Calculated properties

HSE06 on r2SCAN geometries predicts that an O atom (bonded to 1 Ga and 2 Zn; 3.37 Å from the defect) at an O vacancy (charge 0; the missing O was bonded to 2 In and 2 Zn; nearest metals In at 2.1 Å, In at 2.1 Å, Zn at 2.5 Å, Zn at 2.6 Å and Ga at 3.7 Å) in amorphous InGaZnO4 with a low mass density of 5.24 g cm⁻³ (remark: such values missed their lab check; a learned potential made the glass; includes a lasting rearrangement of the glass) has a quadrupole coupling C_Q of ¹⁷O of 4.93 MHz.